Relaxed structures from a DFT study of Mg on Al's site at the P core of the 30° Shockley partial in AlP (F-43m)

They can include metastable forms and reference structures, such as a clean host or a free molecule. Learned potentials proposed many of the starting structures, and made any amorphous part.

The defect in the dipole's cell (Al287MgP288, charge -2, net moment 1 μB), relaxed in r2SCAN:
576
Lattice="20.7067 -18.9869 0.9243 19.6401 18.9869 -0.847 0 0 15.4947" pbc="T T T"
P 12.063 9.068 -0.366
Al 14.313 9.855 -0.251
Al 27.747 9.883 -0.299
P 16.604 5.919 -0.205
P 23.325 5.918 -0.168
Al 18.84 6.703 -0.169
Al 25.55 6.712 -0.217
P 18.818 9.073 -0.182
P 25.524 9.073 -0.223
Al 21.056 9.863 -0.173
P 14.339 12.237 -0.228
Al 16.59 13.023 -0.151
Al 23.295 13.027 -0.162
Al 23.388 3.552 -0.109
P 21.058 12.229 -0.137
P 16.643 15.397 -0.065
P 23.315 15.385 -0.084
Al 21.3 0.389 0.026
Al 18.896 16.203 -0.036
Al 12.551 -2.81 0.224
Al 25.938 -2.767 0.223
P 28.292 -6.71 0.371
Al 10.375 -6.096 0.425
P 10.411 -3.792 0.409
P 30.556 -3.48 0.368
Al 30.537 -5.883 0.46
P 8.107 -6.759 0.581
Al 5.902 -2.768 0.695
Al 32.827 -2.727 0.789
P 5.975 -0.447 0.921
P 39.737 -0.408 1.033
Al 3.839 0.384 0.961
Al 37.539 0.398 1.083
P 32.985 -0.365 1.159
P 4.101 2.763 1.189
Al 6.407 3.496 1.307
P 6.422 5.9 1.341
Al 33.31 3.622 1.421
P 9.345 -0.644 1.494
P 33.353 5.978 1.463
Al 8.682 6.664 1.498
Al 10.939 9.886 1.549
P 11.035 2.698 1.606
P 31.082 2.92 1.574
P 13.22 5.913 1.641
Al 28.884 6.763 1.604
P 28.876 9.112 1.617
Al 13.26 3.529 1.707
P 26.675 5.927 1.712
Al 15.461 6.699 1.718
P 15.45 9.077 1.697
Al 24.413 9.874 1.723
P 17.809 2.763 1.815
P 24.512 2.757 1.833
Al 20.035 3.549 1.833
Al 26.726 3.56 1.774
P 19.973 5.919 1.775
Al 22.204 6.71 1.769
P 22.179 9.076 1.759
Al 17.693 9.863 1.752
P 17.707 12.236 1.787
P 24.413 12.235 1.756
Al 19.95 13.031 1.807
P 29.001 -0.423 1.866
Al 11.405 0.336 1.869
P 19.989 15.4 1.89
Al 22.234 16.212 1.874
P 15.763 -0.401 1.968
P 22.427 -0.407 1.976
Al 17.964 0.395 1.956
Al 24.643 0.39 1.951
P 18.071 -16.215 2.127
Al 20.316 -15.417 2.1
P 20.331 -3.56 2.1
Al 15.859 -2.769 2.101
Al 22.56 -2.775 2.107
P 20.386 -13.042 2.17
Al 22.635 -12.258 2.186
Al 15.942 -12.232 2.226
P 15.944 -9.867 2.249
P 22.653 -9.881 2.204
Al 18.176 -9.082 2.204
P 18.154 -6.714 2.184
P 24.89 -6.725 2.217
Al 13.685 -5.944 2.24
Al 20.386 -5.93 2.169
P 13.656 -3.582 2.174
P 27.091 -3.563 2.194
Al 29.328 -2.743 2.235
Al 31.055 0.646 2.168
Al 24.902 -9.103 2.252
Al 27.134 -5.938 2.285
Al 9.271 -2.892 2.267
P 29.408 -9.919 2.377
Al 11.483 -9.132 2.363
P 11.483 -6.794 2.371
P 31.666 -6.702 2.425
Al 7.002 -5.932 2.535
Al 33.925 -5.944 2.624
P 7.013 -3.58 2.603
P 33.976 -3.567 2.708
Al 36.248 -2.785 2.806
P 2.68 -0.402 2.871
Al 0.497 0.402 2.917
P 36.442 -0.416 3.008
Mg 7.442 0.247 2.976
Al 34.233 0.366 3.092
P 7.579 2.772 3.236
P 34.384 2.754 3.316
Al 32.24 6.766 3.419
Al 9.824 3.478 3.486
P 9.841 5.884 3.457
P 29.997 6.033 3.536
P 12.074 9.092 3.507
Al 30.03 3.688 3.55
Al 12.072 6.7 3.556
P 25.53 9.083 3.649
Al 14.322 9.87 3.624
Al 27.756 9.894 3.567
P 14.342 12.25 3.648
P 14.425 2.76 3.68
P 27.857 2.761 3.697
Al 16.656 3.546 3.733
P 16.603 5.92 3.67
P 23.33 5.919 3.706
Al 18.84 6.704 3.705
Al 25.555 6.721 3.653
P 18.82 9.075 3.691
Al 21.058 9.867 3.699
P 21.064 12.234 3.733
Al 16.594 13.03 3.727
Al 23.301 13.036 3.705
Al 27.964 0.376 3.84
P 21.166 2.757 3.782
Al 23.387 3.551 3.762
P 16.643 15.403 3.819
P 23.33 15.394 3.78
Al 18.899 16.207 3.844
P 12.405 -0.417 3.904
P 19.079 -0.399 3.912
P 25.749 -0.408 3.912
Al 14.598 0.391 3.871
Al 21.296 0.389 3.899
P 21.418 -16.209 4.026
Al 23.687 -15.427 4.045
Al 19.194 -2.767 4.025
Al 16.969 -15.421 4.079
P 17.04 -13.046 4.147
P 23.751 -13.045 4.12
Al 19.277 -12.252 4.114
P 19.292 -9.878 4.137
Al 21.532 -9.094 4.138
P 21.515 -6.72 4.113
Al 17.027 -5.922 4.119
Al 23.755 -5.938 4.14
P 16.973 -3.555 4.053
P 23.702 -3.566 4.064
Al 12.51 -2.78 4.091
Al 25.937 -2.771 4.1
Al 26.015 -12.28 4.192
P 26.035 -9.889 4.199
Al 14.825 -9.075 4.195
P 14.802 -6.713 4.181
P 28.297 -6.707 4.242
P 30.568 -3.466 4.233
P 12.599 -9.869 4.297
Al 28.287 -9.104 4.294
Al 10.346 -5.965 4.29
Al 30.541 -5.874 4.33
P 10.326 -3.623 4.251
P 8.112 -6.742 4.445
Al 32.861 -2.76 4.649
Al 5.916 -2.739 4.593
P 5.904 -0.419 4.84
Al 3.786 0.405 4.834
Al 31.12 0.646 4.773
P 39.739 -0.404 4.932
Al 37.533 0.395 4.978
P 33.179 -0.432 5.06
P 4.097 2.779 5.05
Al 6.409 3.525 5.121
P 6.422 5.92 5.22
Al 33.338 3.629 5.275
P 33.365 5.984 5.329
Al 8.686 6.671 5.364
Al 10.941 9.89 5.423
P 11.022 2.72 5.478
P 31.131 2.9 5.464
P 13.218 5.915 5.516
Al 28.884 6.783 5.487
P 28.873 9.134 5.498
P 9.079 -0.521 5.558
Al 13.249 3.531 5.589
Al 26.726 3.566 5.618
P 19.971 5.917 5.649
P 26.676 5.935 5.583
Al 15.459 6.699 5.594
Al 22.202 6.709 5.641
P 15.453 9.077 5.57
P 22.177 9.075 5.632
Al 17.697 9.863 5.626
Al 24.41 9.873 5.595
P 24.406 12.233 5.628
P 17.8 2.762 5.691
P 24.512 2.76 5.703
Al 20.029 3.547 5.707
P 17.715 12.236 5.659
Al 19.96 13.034 5.68
Al 22.256 16.22 5.74
P 15.707 -0.394 5.844
P 29.189 -0.356 5.779
Al 11.189 0.349 5.8
Al 17.925 0.393 5.826
Al 24.633 0.392 5.83
P 20.008 15.403 5.763
P 22.42 -0.407 5.852
P 18.07 -16.216 6.001
Al 20.315 -15.417 5.971
P 20.389 -13.042 6.043
Al 20.387 -5.929 6.041
P 20.329 -3.56 5.973
Al 15.828 -2.76 5.976
Al 22.558 -2.775 5.98
Al 22.638 -12.257 6.057
Al 15.951 -12.226 6.096
P 15.948 -9.863 6.12
P 22.659 -9.878 6.077
Al 18.18 -9.08 6.076
Al 24.907 -9.096 6.122
P 18.155 -6.712 6.055
P 24.902 -6.716 6.089
Al 13.666 -5.916 6.116
P 13.614 -3.554 6.052
P 27.12 -3.542 6.063
Al 29.361 -2.705 6.102
Al 11.465 -9.066 6.235
P 11.442 -6.707 6.245
Al 27.148 -5.924 6.155
Al 9.192 -2.749 6.176
P 29.41 -9.913 6.253
P 31.665 -6.698 6.299
Al 6.998 -5.953 6.402
Al 33.926 -5.947 6.507
P 7.004 -3.614 6.47
P 33.971 -3.569 6.601
Al 36.243 -2.781 6.69
Al 7.218 0.35 6.66
P 2.699 -0.395 6.774
Al 0.515 0.406 6.811
P 36.422 -0.408 6.917
Al 34.223 0.425 7
P 7.52 2.718 7.082
P 34.397 2.79 7.196
P 9.814 5.857 7.333
Al 32.24 6.767 7.276
Al 9.806 3.446 7.353
Al 30.008 3.642 7.393
P 30.007 5.998 7.402
Al 12.056 6.679 7.431
P 12.067 9.076 7.382
Al 27.753 9.911 7.445
P 16.6 5.918 7.545
Al 25.553 6.723 7.524
P 25.53 9.087 7.523
Al 14.318 9.856 7.498
P 14.345 12.236 7.522
P 14.414 2.758 7.558
P 27.83 2.786 7.566
Al 16.648 3.543 7.61
Al 23.387 3.555 7.632
P 23.327 5.922 7.579
Al 18.838 6.704 7.579
P 18.822 9.077 7.566
Al 21.061 9.872 7.573
P 21.073 12.242 7.609
Al 16.598 13.022 7.598
Al 23.313 13.046 7.58
Al 28.003 0.428 7.665
P 21.165 2.758 7.654
P 16.655 15.396 7.686
P 23.353 15.413 7.658
Al 18.911 16.202 7.714
P 12.318 -0.398 7.806
P 19.068 -0.401 7.771
P 25.792 -0.399 7.768
Al 14.536 0.388 7.76
Al 21.284 0.389 7.766
P 21.423 -16.205 7.898
Al 23.69 -15.421 7.906
P 16.964 -3.556 7.916
P 23.712 -3.561 7.933
Al 19.187 -2.769 7.893
Al 16.989 -15.411 7.956
P 17.047 -13.038 8.019
P 23.751 -13.04 7.996
Al 19.285 -12.249 7.988
P 19.298 -9.876 8.008
Al 21.537 -9.091 8.01
P 14.796 -6.712 8.043
P 21.521 -6.718 7.984
Al 17.022 -5.923 7.986
Al 23.761 -5.935 8.011
Al 12.467 -2.756 7.983
Al 25.949 -2.767 7.964
Al 26.01 -12.264 8.062
P 12.592 -9.862 8.148
P 26.033 -9.878 8.074
Al 14.822 -9.074 8.06
P 28.295 -6.707 8.118
P 30.556 -3.475 8.112
Al 28.287 -9.103 8.168
Al 10.312 -5.881 8.186
Al 30.539 -5.881 8.206
P 10.252 -3.516 8.178
P 8.104 -6.727 8.327
Al 5.959 -2.764 8.444
Al 32.83 -2.758 8.529
P 6.119 -0.4 8.634
Al 3.909 0.396 8.684
P 39.759 -0.41 8.81
Al 37.565 0.4 8.848
P 33.033 -0.386 8.902
P 4.096 2.774 8.92
Al 6.377 3.534 8.993
P 6.42 5.923 9.082
Al 33.343 3.633 9.155
P 33.359 5.984 9.194
Al 8.684 6.668 9.242
P 31.103 2.937 9.343
Al 28.883 6.778 9.343
Al 10.94 9.882 9.298
P 10.996 2.699 9.354
P 13.208 5.901 9.393
P 15.448 9.072 9.446
P 28.874 9.127 9.361
Al 13.235 3.514 9.465
Al 26.718 3.571 9.506
P 19.969 5.917 9.522
P 26.675 5.937 9.456
Al 15.452 6.692 9.469
Al 22.2 6.711 9.514
P 22.178 9.078 9.506
Al 17.694 9.861 9.5
Al 24.41 9.876 9.469
P 17.715 12.236 9.535
P 24.409 12.239 9.507
P 17.799 2.76 9.563
P 24.509 2.76 9.574
Al 20.027 3.547 9.578
Al 19.961 13.033 9.554
P 20.013 15.405 9.639
Al 22.264 16.216 9.619
P 15.714 -0.401 9.697
P 22.431 -0.407 9.707
P 29.043 -0.41 9.669
Al 17.927 0.39 9.687
Al 24.645 0.393 9.684
Al 31.102 0.651 9.727
Al 20.328 -15.415 9.847
P 20.332 -3.561 9.837
Al 15.826 -2.766 9.842
Al 22.562 -2.775 9.848
Al 11.188 0.342 9.778
P 18.085 -16.213 9.877
P 20.391 -13.041 9.92
Al 22.639 -12.256 9.933
Al 18.18 -9.082 9.945
P 18.156 -6.714 9.92
Al 20.388 -5.93 9.911
P 13.614 -3.565 9.91
P 27.101 -3.556 9.941
Al 15.951 -12.228 9.966
P 15.948 -9.866 9.985
P 22.657 -9.879 9.953
Al 24.904 -9.098 10
P 24.895 -6.719 9.965
Al 13.668 -5.925 9.982
Al 27.14 -5.936 10.032
Al 29.345 -2.758 9.992
P 29.408 -9.917 10.128
Al 11.466 -9.074 10.091
P 11.444 -6.716 10.093
P 31.666 -6.705 10.173
Al 9.222 -2.748 10.229
Al 6.999 -5.943 10.286
Al 33.928 -5.953 10.373
P 7.011 -3.595 10.364
P 33.978 -3.573 10.456
Al 36.253 -2.794 10.553
P 2.766 -0.395 10.616
Al 7.222 0.384 10.608
Al 0.555 0.399 10.671
P 9.309 -0.51 10.806
P 36.444 -0.422 10.76
Al 34.257 0.391 10.829
P 7.491 2.753 10.948
P 34.4 2.768 11.06
Al 32.244 6.762 11.144
Al 9.791 3.432 11.232
P 9.809 5.847 11.211
Al 29.996 3.705 11.291
P 29.995 6.04 11.276
Al 12.051 6.671 11.307
P 12.064 9.07 11.257
Al 27.754 9.889 11.316
P 14.419 2.742 11.43
P 27.833 2.776 11.443
P 16.597 5.914 11.419
P 23.326 5.92 11.449
Al 25.55 6.722 11.397
P 18.819 9.073 11.439
P 25.527 9.083 11.395
Al 14.313 9.857 11.372
Al 21.058 9.868 11.447
P 14.338 12.241 11.397
P 21.164 2.757 11.523
Al 16.649 3.541 11.483
Al 23.382 3.554 11.503
Al 18.836 6.702 11.453
P 21.068 12.237 11.484
Al 16.592 13.023 11.473
Al 23.307 13.038 11.459
P 23.342 15.405 11.541
P 19.088 -0.403 11.625
Al 21.298 0.389 11.626
Al 27.928 0.402 11.596
P 16.645 15.399 11.565
Al 18.903 16.204 11.587
P 12.44 -0.431 11.709
P 25.734 -0.411 11.654
Al 14.624 0.373 11.653
P 21.43 -16.211 11.776
Al 16.991 -15.414 11.827
Al 23.693 -15.429 11.791
P 16.976 -3.563 11.776
P 23.701 -3.565 11.808
Al 19.196 -2.77 11.759
Al 25.937 -2.775 11.847
P 17.042 -13.041 11.892
P 23.753 -13.048 11.87
Al 26.011 -12.276 11.94
Al 19.281 -12.25 11.862
P 19.292 -9.877 11.882
P 26.033 -9.887 11.948
Al 14.828 -9.083 11.928
Al 21.533 -9.093 11.885
P 14.805 -6.723 11.904
P 21.515 -6.719 11.858
Al 17.029 -5.928 11.853
Al 23.755 -5.938 11.887
Al 12.516 -2.789 11.871
P 12.6 -9.876 12.001
Al 28.285 -9.107 12.044
P 28.293 -6.71 11.993
P 30.563 -3.483 11.989
Al 10.351 -5.987 12.08
Al 30.54 -5.891 12.081
P 10.333 -3.65 12.104
P 8.111 -6.751 12.198
Al 5.943 -2.77 12.331
Al 32.849 -2.779 12.39
P 6.065 -0.401 12.519
Al 3.871 0.394 12.592
P 39.745 -0.405 12.661
Al 37.537 0.398 12.723
Al 31.073 0.652 12.697
P 33.128 -0.422 12.755
P 4.091 2.771 12.808
Al 6.375 3.527 12.892
Al 33.348 3.631 13.017
P 6.418 5.915 12.965
P 33.357 5.983 13.066
Al 8.683 6.663 13.12
P 10.979 2.652 13.225
P 31.117 2.92 13.192
Al 28.875 6.775 13.234
P 28.872 9.12 13.242
Al 10.938 9.881 13.172
Al 13.228 3.486 13.335
P 13.199 5.88 13.265
P 26.667 5.936 13.329
Al 15.444 6.682 13.341
P 15.443 9.063 13.318
Al 24.406 9.863 13.344
P 17.813 2.762 13.433
P 24.498 2.759 13.446
Al 26.704 3.572 13.373
P 19.973 5.918 13.395
Al 22.203 6.706 13.388
P 22.174 9.071 13.38
Al 17.689 9.854 13.373
P 17.708 12.229 13.407
P 24.399 12.221 13.382
Al 19.953 13.027 13.428
P 29.135 -0.376 13.522
Al 20.037 3.55 13.453
P 19.997 15.398 13.509
Al 22.242 16.212 13.496
P 15.81 -0.412 13.567
P 22.405 -0.41 13.587
Al 11.185 0.284 13.608
Al 17.994 0.395 13.561
Al 24.611 0.392 13.572
Al 20.324 -15.419 13.723
P 20.327 -3.561 13.712
Al 15.867 -2.778 13.717
Al 22.555 -2.776 13.725
P 18.076 -16.214 13.753
P 20.388 -13.043 13.792
Al 22.638 -12.26 13.808
Al 15.948 -12.229 13.841
P 22.656 -9.88 13.826
Al 18.176 -9.082 13.821
P 18.152 -6.715 13.796
P 24.897 -6.718 13.838
Al 20.384 -5.93 13.786
P 13.667 -3.598 13.784
P 27.112 -3.545 13.815
P 15.944 -9.866 13.861
Al 24.904 -9.1 13.874
Al 13.693 -5.956 13.856
Al 27.143 -5.928 13.907
Al 29.358 -2.734 13.864
P 29.407 -9.922 14.003
Al 11.485 -9.145 13.965
P 11.493 -6.812 13.963
P 31.664 -6.707 14.049
Al 9.228 -2.932 14.091
Al 6.993 -5.982 14.155
P 6.987 -3.64 14.236
Al 33.921 -5.943 14.252
P 33.962 -3.559 14.347
Al 36.235 -2.781 14.431
P 2.708 -0.401 14.491
Al 7.098 0.347 14.547
Al 0.52 0.403 14.534
P 36.382 -0.403 14.64
P 9.233 -0.636 14.736
Al 34.174 0.428 14.76
P 7.501 2.712 14.834
P 34.38 2.793 14.945
Al 32.242 6.741 15.032
Al 9.804 3.422 15.113
P 9.81 5.838 15.083
P 30 5.993 15.142
Al 29.989 3.641 15.156
Al 12.052 6.669 15.178
P 14.436 2.751 15.297
P 27.812 2.782 15.307
Al 27.957 0.424 15.425
P 21.168 2.757 15.403
Al 16.663 3.548 15.351
P 12.545 -0.446 15.473
P 19.092 -0.402 15.527
P 25.753 -0.403 15.505
Al 14.695 0.388 15.476
Al 19.202 -2.77 15.643
P 21.425 -16.21 15.651
Al 16.978 -15.412 15.704
Al 23.693 -15.429 15.681
P 23.75 -13.047 15.745
Al 19.278 -12.249 15.736
P 21.514 -6.718 15.732
Al 17.032 -5.93 15.737
P 16.985 -3.564 15.667
P 23.702 -3.563 15.681
P 17.038 -13.038 15.768
Al 26.011 -12.278 15.822
P 19.29 -9.876 15.757
P 26.032 -9.889 15.822
Al 14.826 -9.091 15.811
Al 21.531 -9.092 15.758
P 14.81 -6.731 15.794
Al 23.754 -5.937 15.76
P 12.601 -9.897 15.899
Al 28.284 -9.106 15.917
